DFT results

1. Sr$_{5}$Sn$_{3}$ (space group Fmmm, #69), H$_{i}^{0}$, supercell of 32 atoms: GGA-PBEsol computed ε(lowest unoccupied) − ε(highest occupied) 0.000 eV
2. SrSn$_{4}$Se$_{5}$ (space group C2/m, #12), As$_{Se}$ (site 2 of 3), 1/15 substitution: AK13 computed ε(lowest unoccupied) − ε(highest occupied) 0.000 eV
3. RaMn$_{2}$O$_{3}$ (space group C2/m, #12), Fe$_{Mn}$, 1/12 substitution: HSE computed ε(lowest unoccupied) − ε(highest occupied) 2.097 eV, total magnetic moment per cell 1 Bohr magnetons, largest single-site spin moment (m$_{max}$) 4.264 Bohr magnetons
4. pyrite-type GeN$_{2}$ (space group Pa-3, #205), Nb$_{Ge}$, 1/16 substitution: HSE computed ε(lowest unoccupied) − ε(highest occupied) 1.688 eV, total magnetic moment per cell 1 Bohr magnetons, largest single-site spin moment (m$_{max}$) 0.559 Bohr magnetons
5. Sb2Se (space group P-3m1), neutral Se vacancy (6-fold site), 36-atom cell: r²SCAN+D3(BJ)-ATM+SOC computed ε(lowest unoccupied) − ε(highest occupied) 0.000 eV
6. Mg2RuFeO6 (space group R3), neutral Mg vacancy (site 1 of 2), 40-atom cell: AM05+U (remark: doubtful) computed ε(lowest unoccupied) − ε(highest occupied) 0.000 eV
7. Sn$_{2}$Ge$_{2}$BSi$_{7}$ (space group P1, #1), mid pair: HSE computed ε(lowest unoccupied) − ε(highest occupied) 0.000 eV
8. MgHg2STe2 (space group Cm), Cl substituting for Te (next to 3 Hg and 1 Mg), 1 in 12: GGA-PBEsol computed ε(lowest unoccupied) − ε(highest occupied) 0.000 eV